Computed values

Compound, Symmetry, Case, Functional, Remark, Result
TaNiGa, P-62m, -, r2SCAN+rVV10, -, ΔE_f -0.37 eV atom⁻¹
MoRu4Ni3, Pmm2, -, r²SCAN, -, mean density of states in a window of roughly ±0.4 eV centred on E_F 1.118 states/eV per atom; G_VRH 106.5 GPa; Young's modulus (Voigt–Reuss–Hill average) 283.6 GPa; ν_H 0.331; polycrystalline longitudinal sound velocity 6.180 km/s; v_t (polycrystal) 3.107 km/s
Ta3TiV2C6, P3m1, "B substituting for C (site 2 of 6), 1 in 24", HSE, "doubtful: the cells may differ in a second way, such as a distortion that only some of them made, so their differences needn't come from the stated change", mean density of states in a window of roughly ±0.4 eV centred on E_F 0.276 states/eV per atom
Sc2AgGa2(100) surface, P4/mbm, 13.4 Å thick layer, r2SCAN+D3(BJ)-ATM, -, electron work function 3.73 eV
K2HgSnSe4, I-42m, "v_Se^×, 32-atom cell, μ_i = μ_i(pure element)", PET-OMat-S+D3(BJ) (machine-learned potential), -, defect formation enthalpy ΔH_f 1.32 eV
SO3, P21/c, "Se_O (site 2 of 3), 1 of 24 replaced", r2SCAN+rVV10, -, substitution energy E_sub 3.26 eV
ZnGeSbP, I212121, -, r²SCAN, -, m_h* (harmonic average over directions) 0.100 mₑ; G_VRH 40.00 GPa; Young's modulus (Voigt–Reuss–Hill average) 99.54 GPa; ΔE_mix vs. I-42d ZnGeP2 and I-42d ZnGeSb2 69.98 meV atom⁻¹; ν_H 0.244; polycrystalline longitudinal sound velocity 4.841 km/s
stannite-type MgCu2SnSe4, -, "v_Se^×, 32-atom cell, μ_i = μ_i(pure element)", MACE-MPA-0 (machine-learned potential), -, defect formation enthalpy ΔH_f 1.38 eV
HfNi2As2(11-20) surface, P-3m1, 3.9 Å thick layer, PBEsol+DMFT, -, largest lasting magnetic moment of any d shell in the paramagnetic regime 0.166 μB; maximum equal-time d-shell moment 1.016 μB; quasiparticle mass renormalization 1.430
La6P5S, C2/m, "(010) surface, 18.9 Å film", r2SCAN+D4, -, mean density of states in a window of roughly ±0.2 eV centred on E_F 0.263 states/eV per atom
Cu2HgSnSe3Te, Cm, "v_Sn^×, 32 atoms per supercell", r²SCAN, -, average nearest-neighbor outward relaxation at the defect site -0.186 angstrom; max. displacement of host atoms 0.416 angstrom
weberite-type Ag2Te2O7, -, "tellurium-site vanadium (site 2 of 2), 1 of 8 replaced", HSE, -, mean density of states in a window of roughly ±0.4 eV centred on E_F 0.153 states/eV per atom
Sc3In3Ga2N8, P2/m, "Sn_Ga (site 2 of 2), 1 of 4 replaced", WC, -, theoretical widest band gap in the vicinity of the Fermi level 0.796 eV; theoretical E_LUMO − E_HOMO 0.000 eV
HfTaVC2, R3m, "B_C (next to 3 Ta and 3 V), 1 of 14 replaced", r2SCAN+SOC, -, mean density of states in a window of roughly ±0.4 eV centred on E_F 0.462 states/eV per atom
Y3Rh2NiIn3(10-10) surface, P-62m, 12.8 Å thick layer, r2SCAN+rVV10, -, mean density of states in a window of roughly ±0.2 eV centred on E_F 0.647 states/eV per atom
TiNb2Ru3, P-3m1, "(10-10) surface, 3.8 Å film", GGA-PBEsol, -, surface energy 2.67 J m⁻²
VMo2(001) surface, C2/m, 13.1 Å thick layer, HSE, -, electron work function 4.58 eV
Ca2BiSbO6, R3, "v_O^× (4-fold site), 40-atom cell, μ_i = μ_i(pure element)", optB86b-vdW, doubtful: it includes the strain energy of another functional's geometry, defect formation enthalpy ΔH_f 4.15 eV
La8Bi3Te4Se, R-3m, -, r2SCAN+SOC, -, mean density of states in a window of roughly ±0.4 eV centred on E_F 0.553 states/eV per atom
Fe2Pd4Se3S, Cm, -, GGA-PBEsol, -, mean atomic volume 14.9 Å³ per atom
RuIrNi2Al4, R-3m, "In_Ir, 1 of 4 replaced", r2SCAN+SOC, -, substitution energy E_sub 3.64 eV
Cu3ZnAl2(001) surface, Imma, 6.3 Å thick layer, vdW-DF2, doubtful: it includes the strain energy of another functional's geometry, surface energy 0.37 J m⁻²
CoNiCu4(010) surface, Cm, 6.1 Å thick layer, DFT-LDA, -, mean density of states in a window of roughly ±0.2 eV centred on E_F 0.899 states/eV per atom; DOS spin polarization near E_F -57.93 %; largest on-site spin moment 1.670 μB
Y3Ge2(101) surface, P4/mbm, 3.7 Å thick layer, HSE, -, mean density of states in a window of roughly ±0.2 eV centred on E_F 0.758 states/eV per atom